Computed values

1. the gas-phase reaction SiF(OH)3 → Si(OH)3 + F: a collision-limit estimate on CCSD(T)//PBE0-D3(BJ) (remark: not checked against measurements) log10(k∞,max/s⁻¹) at 200 °C -58.6, log10(k∞,max/s⁻¹) at 300 °C -45.4, log10(k∞,max/s⁻¹) at 400 °C -36.1
2. Si, Sc substitutional, [defect] = 1×10²⁰ cm⁻³, q = -1, ignoring scattering from mobile carriers: r2SCAN + T-matrix and Boltzmann transport (remark: this method missed its lab check on dopants that give free carriers; its structure depends on the supercell's size) lattice thermal conductivity at 300 K with defect scattering from the mass difference only 143 W m-1 K-1, κL (300 K, defect IFC perturbation only) 68.1 W m-1 K-1